{"compound": "MnFr2I2Cl4", "space_group": "#139", "method": "GGA-PBEsol", "remark": "doubtful: the cell and its end members may not have kept one structure", "energy relative to the composition-weighted average of Fr2MnCl6 and Fr2MnI6 in their Fm-3m forms [meV/atom]": 3.566}
{"compound": "MnFr2I4Cl2", "space_group": "#139", "method": "LAK", "remark": "doubtful: it includes the strain energy of another functional's geometry", "energy relative to the composition-weighted average of Fr2MnCl6 and Fr2MnI6 in their Fm-3m forms [meV/atom]": 10.80}